Computed values

## Ta₅Si₃/Si(001) interface, with segregated Ti
r²SCAN results
interface energy: 1.24 J/m²

## V₃Ir/AlGaN₂(0001) interface
r²SCAN results
interface energy: 1.26 J/m²

## WSi₂/Si(001) interface, with segregated Ge
r²SCAN results
interface energy: 1.70 J/m²

## CoSi₂/Si(001) interface, with segregated Ti
r²SCAN results
interface energy: 0.86 J/m²

## V₂C/ZnO(0001̄) interface
r²SCAN results
interface energy: -2.49 J/m²

## Zr₅Ge₃/BeTe(001) interface
r²SCAN results
interface energy: 0.59 J/m²

## Rh2Si on InGaAs2(001)
r²SCAN results
interface energy: 1.00 J/m²

## Er₃Si₅/Si(110) interface, with segregated Ge
r²SCAN results
interface energy: 0.54 J/m²

## Dy/GaSb(001) interface
r²SCAN results
interface energy: -2.53 J/m²

## Ba/Si(111) interface
r²SCAN results
interface energy: -0.30 J/m²

## Ti₂Pd₃/Ge(110) interface
r²SCAN results
interface energy: 0.17 J/m²

## Ni₃Ge/6H-SiC(0001̄) interface
r²SCAN results
interface energy: 1.11 J/m²

## ScAl3 on GaAs(001)
r²SCAN results
interface energy: 0.41 J/m²

## LaH₂/AlGaN₂(101̄0) interface
r²SCAN results
interface energy: 0.45 J/m²

## Nb₅Si₃/β-Ga₂O₃(001) interface
r²SCAN results
interface energy: 1.62 J/m²

## ScPd2Ga on InP(001)
r²SCAN results
interface energy: 0.26 J/m²

## Sc₅Si₃/Si(001) interface, with segregated S
r²SCAN results
interface energy: 0.36 J/m²

## VPd3 on AlN(10-10)
r²SCAN results
interface energy: 2.04 J/m²

## HfH2 on ZnO(0001)
r²SCAN results
interface energy: -5.45 J/m²

## YRh₂/SiGe(001) interface
r²SCAN results
interface energy: -0.40 J/m²

## Mo3Si on Si(001), with segregated Al
r²SCAN results
interface energy: 1.28 J/m²

## Ni₂P/diamond(111) interface
r²SCAN results
interface energy: 2.55 J/m²

## PtGe₂/H-terminated diamond(110) interface
r²SCAN results
interface energy: 0.13 J/m²

## Hf₂Si/BAs(001) interface
r²SCAN results
interface energy: 1.00 J/m²